Simulation summary

| Formula | Space group | Functional | Remark | Highest Γ-point phonon frequency [cm⁻¹] |
|---|---|---|---|---|
| tetragonal NiCuAl2 | P4/mmm, #123 | DFT-PBE | without LO-TO splitting | 337 |
| tetragonal Au2Cu2InBi | I4mm, #107 | MACE-MPA-0 (machine-learned potential) | without LO-TO splitting | 166 |
| hexagonal W2VN3 | P-6, #174 | PET-OMat-S (machine-learned potential) | without LO-TO splitting | 676 |
| Hg4S2SeTe | P3m1 | Stillinger-Weber (force field) | without LO-TO splitting | 335 |